Simulation summary

Compound, Space group, Functional, Lowest plasmon energy (best-conducting or mean polarization) [eV]
Ga2Mg5Sn, P4/mmm, "r²SCAN, for the best-conducting or the mean polarisation", 13.04